Calculated properties

Zr-In compound ZrIn3 (space group #221)
functional: DFT-r2SCAN
E_form: -0.28 eV per atom

LaMnOsO6 (space group P312)
functional: r²SCAN+U
E_form: -2.23 eV per atom

Ta-Ni-Al compound TaNi6Al (space group #123)
functional: DFT-r2SCAN
E_form: -0.41 eV per atom

sodium tetrathioantimonate (space group #50)
functional: DFT-r2SCAN
E_form: -0.80 eV per atom

iron(III) oxide bromide (space group #29)
functional: r²SCAN+U
E_form: -1.18 eV per atom

Gd4N2Se2S (space group C2/m)
functional: r²SCAN+rVV10
E_form: -2.13 eV per atom

barium chromium uranium oxide Ba2CrUO6 (space group #225)
functional: r²SCAN+U
E_form: -3.29 eV per atom

Pt-Hg compound Pt3Hg (space group #139)
functional: DFT-r2SCAN
E_form: 0.04 eV per atom